{"formula": "Ga2B4As3Sb3", "sg": "P3m1, trigonal", "xc": "MACE-MPA-0 (machine-learned potential)", "compression modulus [GPa]": 94}
{"formula": "Pt8Cu2ZnHg", "sg": "I4/mmm", "xc": "PBEsol", "compression modulus [GPa]": 233}
{"formula": "Na2ScInI4Br2", "sg": "P-1, triclinic", "xc": "PBEsol", "compression modulus [GPa]": 15}
{"formula": "InPO2", "sg": "R-3m, rhombohedral", "xc": "HSE06", "compression modulus [GPa]": 142}
{"formula": "Ta2V2CN3", "sg": "P3m1, trigonal", "xc": "MACE-MPA-0 (machine-learned potential)", "compression modulus [GPa]": 303}
{"formula": "ordered Sn1.5Ge1.5Pb", "sg": "R3m, rhombohedral", "xc": "PET-OMAD-S (machine-learned potential)", "compression modulus [GPa]": 42}
{"formula": "Pt2PdSn", "sg": "P4/mmm, tetragonal", "xc": "MACE-MPA-0 (machine-learned potential)", "compression modulus [GPa]": 182}
{"formula": "Li2AcAlTeSe2S", "sg": "P1", "xc": "PBEsol", "compression modulus [GPa]": 45}
{"formula": "CaRhO6I", "sg": "P312, trigonal", "xc": "MACE-MPA-0+D3(BJ) (machine-learned potential)", "compression modulus [GPa]": 92}
{"formula": "NaCaP", "sg": "F-43m, cubic", "xc": "PET-OMat-S (machine-learned potential)", "compression modulus [GPa]": 37}
{"formula": "Hf2Nb2CN", "sg": "Cmmm, orthorhombic", "xc": "PET-OMAD-S (machine-learned potential)", "compression modulus [GPa]": 208}
{"formula": "hexagonal close-packed Sr", "experimental value": "Sr (fcc, Fm-3m): bulk modulus = 11.6 GPa", "xc": "r2SCAN", "compression modulus [GPa]": 12}